DFT results

r2SCAN+rVV10 gives AgGaTeSe in I2_12_12_1, #24 a vibrational free energy F_vib at T = 50 K of 22 meV per atom, a vibrational free energy F_vib at T = 100 K of 14 meV per atom, a vibrational free energy F_vib at T = 200 K of -14 meV per atom, a vibrational free energy F_vib at T = 298 K of -53 meV per atom, a vibrational free energy F_vib at T = 600 K of -218 meV per atom and a vibrational free energy F_vib at T = 1000 K of -495 meV per atom.

r²SCAN predicts that Cu2BeSnSe4 in I-4 has a root-mean-square displacement of selenium along the c axis at 298 K of 0.096 Å and a root-mean-square displacement of selenium perpendicular to the c axis at 298 K of 0.095 Å.